wurtzite CdS [P63mc], P on S's site / DD-RSH-CAM / r_min(P–Cd), charge state q = 0 2.52 angstrom / distance of the P atom from the lattice site, charge 0 0.08 angstrom / r_min(P–Cd), charge state q = -1 2.47 angstrom / distance of the P atom from the lattice site, charge -1 0.03 angstrom